{"compound": "AlSb", "space_group": "P6_3/mmc", "method": "r2SCAN", "density of states within about 0.2 eV of the Fermi level [states/eV per atom]": 0.571}
{"compound": "HfVN2", "space_group": "P-6m2", "method": "optB88-vdW", "density of states within about 0.2 eV of the Fermi level [states/eV per atom]": 0.473, "mean Fermi velocity [10⁵ m/s]": 3.104, "shear modulus (Hill average) [GPa]": 145.6, "Young's modulus (Hill average) [GPa]": 371.0, "elastic constant C11 [GPa]": 482.1, "elastic constant C12 [GPa]": 167.9}
{"compound": "FeCo3", "space_group": "C2/m", "method": "PBE", "density of states within about 0.2 eV of the Fermi level [states/eV per atom]": 0.921, "mean Fermi velocity [10⁵ m/s]": 3.053, "spin polarisation near the Fermi level [%]": -66.10, "largest spin moment on one atom [μB]": 2.557}
{"compound": "TiMoSi4", "space_group": "Amm2", "system": "(100) biaxial strain, ε = +1.2%", "method": "SCAN", "density of states within about 0.2 eV of the Fermi level [states/eV per atom]": 0.526}
{"compound": "BaSc2Zr", "space_group": "P-6m2", "system": "on the lattice of BaY2Zr", "method": "PBEsol", "density of states within about 0.2 eV of the Fermi level [states/eV per atom]": 1.611}
{"compound": "Zn2SSe", "space_group": "R-3m", "method": "r2SCAN", "density of states within about 0.2 eV of the Fermi level [states/eV per atom]": 0.188, "mean Fermi velocity [10⁵ m/s]": 3.186}
{"compound": "InGaNSb", "space_group": "P3m1", "system": "-3% biaxial strain in the (0001) plane", "method": "LDA", "density of states within about 0.2 eV of the Fermi level [states/eV per atom]": 0.276, "mean in-plane stress, positive in tension [GPa]": -4.094}
{"compound": "MoP", "space_group": "I4_1md", "system": "in the TaP lattice", "method": "PBE", "density of states within about 0.2 eV of the Fermi level [states/eV per atom]": 0.662, "mean Fermi velocity [10⁵ m/s]": 3.725}
{"compound": "AuO2", "space_group": "Fmmm", "method": "LDA", "density of states within about 0.2 eV of the Fermi level [states/eV per atom]": 0.888, "mean Fermi velocity [10⁵ m/s]": 2.361}
{"compound": "AuCu3-type YSn3", "space_group": "Pm-3m", "method": "PBEsol", "density of states within about 0.2 eV of the Fermi level [states/eV per atom]": 0.557}
{"compound": "Ca2AgSn", "space_group": "Amm2", "system": "-2.4% [001] uniaxial strain", "method": "PBE", "density of states within about 0.2 eV of the Fermi level [states/eV per atom]": 0.570}
{"compound": "ZrTiN2", "space_group": "R-3m", "system": "-2.4% uniaxial strain along [11-20]", "method": "PBEsol", "density of states within about 0.2 eV of the Fermi level [states/eV per atom]": 0.387}
{"compound": "TiPt2NiSi4", "space_group": "Pm", "system": "+1.6% biaxial strain in the (010) plane", "method": "PBE", "density of states within about 0.2 eV of the Fermi level [states/eV per atom]": 0.616, "energy relative to the unstrained cell [meV/atom]": 3.929, "mean in-plane stress, positive in tension [GPa]": 2.610}
{"compound": "NiAgSi4", "space_group": "P4/mmm", "system": "(001) biaxial strain, ε = -3%", "method": "PBEsol", "density of states within about 0.2 eV of the Fermi level [states/eV per atom]": 0.390, "energy relative to the unstrained cell [meV/atom]": 8.328, "mean in-plane stress, positive in tension [GPa]": -2.234}
{"compound": "Be3MnCoZn3", "space_group": "P-4m2", "system": "shear strain of +3% between the [110] and [001] directions", "method": "LDA", "density of states within about 0.2 eV of the Fermi level [states/eV per atom]": 0.496, "spin polarisation near the Fermi level [%]": 12.41, "largest spin moment on one atom [μB]": 1.602, "energy relative to the unstrained cell [meV/atom]": 3.059, "shear stress [GPa]": 3.231}
{"compound": "LiRhPtBi", "space_group": "F-43m", "system": "at p = 3 GPa", "method": "PBE", "remark": "doubtful: the average over energy may be far from the value at the Fermi level itself, and can even change the other way", "density of states within about 0.2 eV of the Fermi level [states/eV per atom]": 0.899}
{"compound": "rock-salt HfN", "space_group": "Fm-3m", "method": "PBEsol", "density of states within about 0.2 eV of the Fermi level [states/eV per atom]": 0.301, "mean Fermi velocity [10⁵ m/s]": 11.02}
{"compound": "ordered AlTe0.5Se0.5", "space_group": "Fmmm", "system": "in the Ga2TeSe lattice", "method": "PBE", "density of states within about 0.2 eV of the Fermi level [states/eV per atom]": 0.089}
{"compound": "TaWMo", "space_group": "Fmm2", "method": "PBEsol", "density of states within about 0.2 eV of the Fermi level [states/eV per atom]": 0.463, "mean Fermi velocity [10⁵ m/s]": 7.964}
{"compound": "HfZrTi2Si4", "space_group": "Pm", "system": "+3.6% biaxial strain in the (001) plane", "method": "revTPSS", "density of states within about 0.2 eV of the Fermi level [states/eV per atom]": 0.300}
{"compound": "ordered HfS0.5SeTe0.5", "space_group": "P3m1", "method": "r²SCAN+rVV10", "remark": "doubtful", "density of states within about 0.2 eV of the Fermi level [states/eV per atom]": 0.120}
{"compound": "cubic perovskite SrRuO3", "method": "LDA", "remark": "doubtful", "density of states within about 0.2 eV of the Fermi level [states/eV per atom]": 0.835}
{"compound": "Ga2SeTe2", "system": "sheet, on the lattice of Sb2SeTe2", "method": "MS2", "remark": "doubtful", "density of states within about 0.2 eV of the Fermi level [states/eV per atom]": 0.595}
{"compound": "tetragonal Mn2Sb", "method": "vdW-DF2", "remark": "not the ground state", "density of states within about 0.2 eV of the Fermi level [states/eV per atom]": 0.694, "spin polarisation near the Fermi level [%]": -25.21, "largest spin moment on one atom [μB]": 3.895, "observed": "ordered moment = 3.87 μB (Cu2Sb type, for Mn, Mn II site)"}